## orthorhombic BeCd$_{4}$Se$_{3}$Te$_{2}$ [Imm2], pressurized to 2 GPa
PET-OMat-S (machine-learned potential) results
lowest ω$_{opt}$(Γ) (< 0 if imaginary): 25.01 cm⁻¹

## tetragonal Ba$_{2}$ScO$_{3}$Cl [P4/nmm]
GGA-PBEsol results
lowest ω$_{opt}$(Γ) (< 0 if imaginary): 42.43 cm⁻¹
average electronic part of the relative permittivity: 4.140
directionally averaged long-wavelength refractive index: 2.035
birefringence Δn (n$_{e}$ − n$_{o}$): -0.010

## AuB [I4/mmm]
r²SCAN results
lowest ω$_{opt}$(Γ) (< 0 if imaginary): 80.14 cm⁻¹
ρ$_{ph}$(300 K) in the ab plane: 12.28 micro-ohm cm
ρ$_{c}$ (phonon-limited, 300 K): 25.99 micro-ohm cm
EPC constant λ: 0.616
electronic mean free path at room temperature: 7.645 nm

## tetragonal ScAl$_{5}$N$_{6}$ [P$\bar{4}$m2], ε$_{biax}$ = -1.6% in the (110) plane
GGA-PBEsol results
lowest ω$_{opt}$(Γ) (< 0 if imaginary): 119.4 cm⁻¹
mean phonon thermal conductivity κ$_{ph}$ at a temperature of 300 K: 105.0 W m⁻¹ K⁻¹
300 K lattice thermal conductivity (LTC) transverse to the c axis: 134.8 W m⁻¹ K⁻¹
κ$_{ph}$ ∥ c at room temperature: 45.32 W m⁻¹ K⁻¹
mean κ$_{lat}$ of the monoisotopic crystal at room temperature: 105.1 W m⁻¹ K⁻¹

## γ-CsPbI$_{3}$ [Pnma], ε$_{biax}$ = +0.5% in the (001) plane
HSE06 results
lowest ω$_{opt}$(Γ) (< 0 if imaginary): 14.69 cm⁻¹

## rhombohedral ordered Ba$_{3}$Mg$_{0.5}$Zn$_{0.5}$O$_{4}$ [R32]
r²SCAN results
lowest ω$_{opt}$(Γ) (< 0 if imaginary): 57.09 cm⁻¹

## CdZn5S4Se2 [P3m1]
Stillinger-Weber (force field) results
lowest ω$_{opt}$(Γ) (< 0 if imaginary): 40.33 cm⁻¹

## HfCo3Zn2 [P4/mmm], on the lattice of VCo3Zn2
HSE06 results
lowest ω$_{opt}$(Γ) (< 0 if imaginary): 116.7 cm⁻¹

## trigonal ordered Cd$_{0.5}$Hg$_{0.25}$Zn$_{0.25}$Te [P3m1], shear strain of +6.75% between the [0001] and [11$\bar{2}$0] directions
PET-OMAD-S (machine-learned potential) results
lowest ω$_{opt}$(Γ) (< 0 if imaginary): 18.54 cm⁻¹

## triclinic AsPO$_{2}$F$_{6}$ [P$\bar{1}$], pressurized to 8 GPa
PET-OMAD-S+D3(BJ) (machine-learned potential) results
lowest ω$_{opt}$(Γ) (< 0 if imaginary): 66.23 cm⁻¹

## tetragonal Ti$_{2}$W [I4/mmm]
vdW-DF2 results
lowest ω$_{opt}$(Γ) (< 0 if imaginary): 158.6 cm⁻¹

## CoNiB2 [Amm2]
HSE06 results
lowest ω$_{opt}$(Γ) (< 0 if imaginary): 244.7 cm⁻¹

## cubic Ti$_{3}$AlB [Pm$\bar{3}$m]
HSE06 results
lowest ω$_{opt}$(Γ) (< 0 if imaginary): 214.1 cm⁻¹

## orthorhombic Al$_{2}$NP [Pmc2$_{1}$]
PET-OMat-S (machine-learned potential) results
lowest ω$_{opt}$(Γ) (< 0 if imaginary): 130.0 cm⁻¹
mean phonon thermal conductivity κ$_{ph}$ at a temperature of 300 K: 47.25 W m⁻¹ K⁻¹
mean κ$_{lat}$ of the monoisotopic crystal at room temperature: 47.26 W m⁻¹ K⁻¹

## monoclinic Ag$_{3}$AlGa$_{2}$O$_{6}$ [C2/m], uniaxially strained by +2% along [001]
GGA-PBEsol results
lowest ω$_{opt}$(Γ) (< 0 if imaginary): 86.46 cm⁻¹

## orthorhombic MoW$_{2}$N$_{6}$ [C222]
r²SCAN results
lowest ω$_{opt}$(Γ) (< 0 if imaginary): 24.14 cm⁻¹